DFT results

Within r2SCAN meta-GGA, P on Hf's site in monoclinic HfO2 [P21/c] (charge -1) (remark: such values missed their lab check) is found to have an initial-state O 1s core-level binding energy shift relative to the pristine crystal for an atom 3.5 Å from the defect center of -0.01 eV, an initial-state O 1s core-level binding energy shift relative to the pristine crystal for an atom 3.6 Å from the defect center of -0.13 eV and an initial-state O 1s core-level binding energy shift relative to the pristine crystal for an atom 4.8 Å from the defect center of -0.46 eV.
Zr on Si's site next to interstitial F in alpha-quartz SiO2 [P3221] (charge -1) was studied in r2SCAN meta-GGA (remark: such values missed their lab check), where its initial-state ΔEB(O 1s), defective minus perfect crystal, for a single atom 2.1 Å from the defect centre (lower signed value of 2 site types there) equals -2.05 eV, its initial-state O 1s core-level binding energy shift relative to the pristine crystal for an atom 2.1 Å from the defect center (higher value of 2 inequivalent site types at that distance) equals -1.93 eV, its initial-state O 1s core-level binding energy shift relative to the pristine crystal for an atom 2.4 Å from the defect center equals -1.43 eV, its initial-state Si 2p core-level binding energy shift relative to the pristine crystal for an atom 2.8 Å from the defect center equals -1.20 eV, its initial-state ΔEB(O 1s), defective minus perfect crystal, for a single atom 3.0 Å from the defect centre (lower signed value of 2 site types there) equals -1.95 eV and its initial-state O 1s core-level binding energy shift relative to the pristine crystal for an atom 3.0 Å from the defect center (higher value of 2 inequivalent site types at that distance) equals -0.99 eV.
An O self-interstitial in monoclinic zirconia [P2_1/c] (charge +2) was studied in r2SCAN meta-GGA (remark: such values missed their lab check), where its initial-state O 1s core-level binding energy shift relative to the pristine crystal for an atom 2.8 Å from the defect center equals 0.39 eV, its initial-state O 1s core-level binding energy shift relative to the pristine crystal for an atom 3.0 Å from the defect center equals 0.57 eV, its initial-state O 1s core-level binding energy shift relative to the pristine crystal for an atom 3.1 Å from the defect center equals 0.44 eV, its initial-state ΔEB(O 1s), defective minus perfect crystal, for a single atom 3.2 Å from the defect centre (lower signed value of 2 site types there) equals 0.34 eV, its initial-state O 1s core-level binding energy shift relative to the pristine crystal for an atom 3.2 Å from the defect center (higher value of 2 inequivalent site types at that distance) equals 0.43 eV and its initial-state O 1s core-level binding energy shift relative to the pristine crystal for an atom 4.0 Å from the defect center equals 0.61 eV.
Si on In's site next to a vacancy of In in bixbyite In2O3 [Ia-3] (charge -2, on the In site with 6 O at 2.18 Å and the In site with 6 O at 2.13 to 2.23 Å) was studied in r2SCAN meta-GGA (remark: such values missed their lab check), where its initial-state ΔEB(O 1s), defective minus perfect crystal, for a single atom 1.5 Å from the defect centre (lower signed value of 2 site types there) equals -0.91 eV, its initial-state O 1s core-level binding energy shift relative to the pristine crystal for an atom 1.5 Å from the defect center (higher value of 2 inequivalent site types at that distance) equals -0.64 eV, its initial-state O 1s core-level binding energy shift relative to the pristine crystal for an atom 2.7 Å from the defect center equals -0.25 eV, its initial-state O 1s core-level binding energy shift relative to the pristine crystal for an atom 2.8 Å from the defect center equals -1.29 eV, its initial-state O 1s core-level binding energy shift relative to the pristine crystal for an atom 3.0 Å from the defect center equals -1.47 eV and its initial-state O 1s core-level binding energy shift relative to the pristine crystal for an atom 3.2 Å from the defect center equals -1.32 eV.
Within r2SCAN meta-GGA, a pair made of the H interstitial and Li at the Zn position in IGZO [P2/m] (Ga and Zn ordered in rows, charge 0) (remark: such values missed their lab check) is found to have an initial-state O 1s core-level binding energy shift relative to the pristine crystal for an atom 3.6 Å from the defect center of 0.35 eV, an initial-state O 1s core-level binding energy shift relative to the pristine crystal for an atom 3.8 Å from the defect center of 0.31 eV and an initial-state O 1s core-level binding energy shift relative to the pristine crystal for an atom 5.0 Å from the defect center of 0.20 eV.